formula & symmetry & case & method & result \\
\hline
ZrMoN2 & P-3m1 & - & GGA-PBE & lowest q = 0 optical phonon frequency ν_opt (minus sign if imaginary) 169.7 cm-1 \\
Ca2SnTiO6 & Amm2 & - & SevenNet-l3i5 (machine-learned potential) & lowest q = 0 optical phonon frequency ν_opt (minus sign if imaginary) -36.83 cm-1 \\
InGaO3 & R-3 & - & GGA-PBE & lowest q = 0 optical phonon frequency ν_opt (minus sign if imaginary) 124.5 cm-1 \\
Zr2Ti2Pt3Si5 & C2 & - & PET-OMat-S (machine-learned potential) & lowest q = 0 optical phonon frequency ν_opt (minus sign if imaginary) 35.57 cm-1 \\
Sc2BN3 & P4/mmm & - & PET-MAD-S 1.6 (machine-learned potential) & lowest q = 0 optical phonon frequency ν_opt (minus sign if imaginary) -687.5 cm-1 \\
PdMn & P4/mmm & on the lattice of NiMn & GGA-PBE & lowest q = 0 optical phonon frequency ν_opt (minus sign if imaginary) 283.2 cm-1 \\
Al3GaAs4 & P-43m & - & GGA-PBEsol & lowest q = 0 optical phonon frequency ν_opt (minus sign if imaginary) 79.07 cm-1 \\
In2PAs & P-4m2 & - & GGA-PBE & lowest q = 0 optical phonon frequency ν_opt (minus sign if imaginary) 69.05 cm-1 \\
YAl3 & Fm-3m & - & PW91 & lowest q = 0 optical phonon frequency ν_opt (minus sign if imaginary) 140.7 cm-1 \\
SrH2 & Fm-3m & - & GGA-PBEsol & lowest q = 0 optical phonon frequency ν_opt (minus sign if imaginary) 627.9 cm-1; mean high-frequency relative permittivity 3.812 \\
Ga2TeSe & P-3m1 & - & PET-OMAD-S+D3(BJ) (machine-learned potential) & lowest q = 0 optical phonon frequency ν_opt (minus sign if imaginary) 15.11 cm-1 \\
MgSnN2 & R3m & - & GGA-PBEsol & lowest q = 0 optical phonon frequency ν_opt (minus sign if imaginary) 118.7 cm-1 \\
CrTiCN & P4/mmm & - & GGA-PBEsol & lowest q = 0 optical phonon frequency ν_opt (minus sign if imaginary) 226.8 cm-1 \\
Zr2HfSiO8 & Cmmm & - & MACE-MPA-0 (machine-learned potential) & lowest q = 0 optical phonon frequency ν_opt (minus sign if imaginary) 55.87 cm-1 \\
Cu2NiAg & F-43m & - & PET-OMat-S (machine-learned potential) & lowest q = 0 optical phonon frequency ν_opt (minus sign if imaginary) 152.9 cm-1 \\
K2NaCl3 & P-3m1 & (0001) biaxial strain, ε = -1.5% & GGA-PBEsol & lowest q = 0 optical phonon frequency ν_opt (minus sign if imaginary) 77.76 cm-1; mean high-frequency relative permittivity 2.474; long-wavelength index of refraction (isotropic average) 1.573; birefringence Δn (ne − no) 0.006 \\